First-principles data

| Crystal | Case | Functional | Remark | Result |
|---|---|---|---|---|
| Si(OEt)4 adsorbed on α-cristobalite SiO2(101) with 4.9 Si-CH3 per nm² | coverage 0.61 per nm², intact | r2SCAN+rVV10 | - | deformation energy of the surface 0.06 eV; adsorbate strain energy (distortion/interaction analysis) 0.03 eV; adsorbate-slab interaction energy, excluding deformation energies -0.68 eV; non-local van der Waals contribution to the adsorption energy -0.52 eV |
| PH₃ adsorption complex on clean Pd(111) | coverage 0.95 per nm², intact | r2SCAN+rVV10 | - | deformation energy of the surface 0.03 eV; adsorbate strain energy (distortion/interaction analysis) 0.02 eV; adsorbate-slab interaction energy, excluding deformation energies -2.01 eV; non-local van der Waals contribution to the adsorption energy -0.26 eV; change in zero-point vibrational energy on adsorption 0.06 eV; ω_max of the adsorbate (harmonic) 2320 cm^-1 |
| InMe3 adsorbed on bare CoSi2(111), ending in a Si-Co-Si trilayer | coverage 0.91 per nm², intact | r2SCAN+rVV10 | at best metastable, as a reacted form is lower in r2SCAN+rVV10 | deformation energy of the surface 0.00 eV; adsorbate strain energy (distortion/interaction analysis) 0.49 eV; adsorbate-slab interaction energy, excluding deformation energies -1.36 eV; non-local van der Waals contribution to the adsorption energy -0.45 eV |
| EtSH adsorbed on 4H-SiC(0001), with one OH on each top Si atom | coverage 1.02 per nm², intact | r2SCAN+rVV10 | an idealized termination | deformation energy of the surface 0.07 eV; adsorbate strain energy (distortion/interaction analysis) 0.00 eV; adsorbate-slab interaction energy, excluding deformation energies -0.45 eV; non-local van der Waals contribution to the adsorption energy -0.23 eV |